r²SCAN+D4 predicts that the (100) surface of K4AgCl5 in I4 (thickness t = 4.8 Å) has an ionization potential of 5.25 eV.
BLYP gives the (001) surface of CdZnGe2O6 in C2/c (thickness t = 10.6 Å) an ionization potential of 6.49 eV.
TASK gives the (010) surface of MgAgInSe3 in Cm (8.5 Å film) an ionization potential of 5.93 eV.
HISS+SOC predicts that a sheet of In4Se3S (remark: doubtful) has an ionization potential of 6.86 eV.
r²SCAN gives the (110) surface of Tl2HgBr4 in C2/m (thickness t = 8.4 Å) an ionization potential of 6.42 eV.
r²SCAN+D3(BJ) predicts that a 2D sheet of cadmium bromide (CdBr2) in R-3m (1 ML) has an ionization potential of 7.59 eV.
HSE gives the (100) surface of BaCdAsF in P4/nmm (thickness t = 6.6 Å) an ionization potential of 3.92 eV.
optB88-vdW predicts that the (100) surface of silver aluminum sulfide (AgAlS2) in Pna2_1 (thickness t = 16.4 Å) has an ionization potential of 6.05 eV.
r²SCAN+D3(BJ) gives the (110) surface of CuAsO4 in I4_1md (thickness t = 9.0 Å) an ionization potential of 7.80 eV.
N12 predicts that the (010) surface of InSb3Se6 in P21/m (4.1 Å film) has an ionization potential of 4.81 eV.
r²SCAN+rVV10 predicts that the (010) surface of Cd3O2S in Cc (thickness t = 17.0 Å) has an ionization potential of 6.11 eV.
GGA-PBEsol gives the (010) surface of In4AlPSb4 in Imm2 (thickness t = 11.2 Å) an ionization potential of 4.50 eV.
HSE gives the (100) surface of GaAlAsSb in Pmm2 (thickness t = 10.5 Å) an ionization potential of 5.08 eV.
GGA-PBEsol gives the (010) surface of lithium zirconate (Li2ZrO3) in Cmmm (thickness t = 9.5 Å) an ionization potential of 5.96 eV.
r²SCAN gives the (010) surface of α-PbCl2-type manganese(II) fluoride (thickness t = 10.5 Å) (remark: not the ground state) an ionization potential of 5.85 eV.
vdW-DF-cx gives a 2D sheet of Te2As2S in R-3m (1 ML) an ionization potential of 4.97 eV.